{"compound": "trigonal Sn₆Cu₃Ag₂Pd", "space_group": "P3m1, No. 156", "system": "+1% [0001] uniaxial strain", "method": "r²SCAN", "mean atomic volume [Å^3/atom]": 20}
{"compound": "monoclinic ZnCa₂NSb", "space_group": "P2₁/m, No. 11", "system": "(100) plane strained biaxially by +1%, remaining dimensions unchanged", "method": "PET-OMAD-S (machine-learned potential)", "strain energy [meV per atom]": 1.667, "avg. in-plane stress (+ = tension) [GPa]": 1.215}
{"compound": "ZnGa2SnO6", "space_group": "R3", "system": "+2% uniaxial strain along [11-20]", "method": "GGA-PBEsol", "theoretical lowest direct band-gap energy E_dir [eV]": 1.714}
{"compound": "tetragonal GaSr₂BaO₄F", "space_group": "I4/mcm, No. 140", "method": "HSE", "theoretical lowest direct band-gap energy E_dir [eV]": 5.844}
{"compound": "rhombohedral Cd₂Pb₃S₃Te₂", "space_group": "R3m, No. 160", "system": "+3% [1-100] uniaxial strain, lateral dimensions fixed", "method": "HSE", "theoretical E_gap [eV]": 1.2}
{"compound": "orthorhombic Ni₂WSi₃", "space_group": "Pmc2₁, No. 26", "method": "r²SCAN", "mean atomic volume [Å^3/atom]": 13}
{"compound": "Ti3Co2Cu", "space_group": "P-3m1", "method": "EAM (force field)", "elastic stiffness coefficient c44 [GPa]": 31.57, "Poisson's ratio (Voigt–Reuss–Hill average)": 0.384, "isotropic aggregate VP [km/s]": 5.143, "isotropic aggregate VS [km/s]": 2.229, "θD^el [K]": 308.5}
{"compound": "monoclinic W₁₀O₂₉", "space_group": "P2/m, No. 10", "system": "+3.6% shear deformation between [001] and [010]", "method": "r²SCAN", "remark": "doubtful: the cells may differ in a second way, such as a distortion that only some of them made, so their differences needn't come from the stated change", "average nearest-neighbor distance ⟨dNN⟩ [Å]": 1.815}